Computed values

RbGaSe2 (#140) | HSE06 | net magnetic moment: 0.00 μB per atom
La2YO3 (#164) | r²SCAN | shear modulus: 72 GPa | Young's modulus: 182 GPa
ScGa3N4 (#63), carriers: holes | HSE06 | hole mass in HSE06, in the lightest direction: 0.88 mₑ | hole mass in HSE06, in the heaviest direction: 2.51 mₑ | assured density-of-states mass of the holes in HSE06: 1.47 mₑ | complexity factor of the holes in HSE06: 3.5 | assured complexity factor of the holes in HSE06: 1.1 | least vertical distance from the holes' band to the next, near its edge, in HSE06: 0.01 eV
MoBSe3 (#164) | HSE06 | computed least direct gap: 1.96 eV | computed band gap with spin-orbit coupling: 1.52 eV
Ba7Cu4Ir4SbO24 (#1) | r²SCAN+U | shear modulus: 52 GPa | Young's modulus: 135 GPa
GaVI2Br (#63) | r²SCAN+rVV10 | mean electron effective mass: 1.82 electron masses
W3TeS5 (#6) | r²SCAN+rVV10 | formation energy: -0.76 eV per atom
Cs4Bi2O5(021) surface (#63) | r²SCAN+rVV10 | surface energy: 0.16 J/m²
Ca4Nb2O9 (#165) | r²SCAN | formation energy: -3.23 eV per atom
La2NF (#166) | r²SCAN | volume: 18.3 Å³ per atom
Na12Mg2In8Ge2Se5S19 (#6), neutral In monovacancy (VIn), indium-rich environment | r²SCAN | formation energy: 4.26 eV
MgZnAs2 (#12) | r²SCAN+rVV10 | formation energy: -0.33 eV per atom